BiGeTe2 (space group R-3m); vdW-DF2; calculated band gap 0.00 eV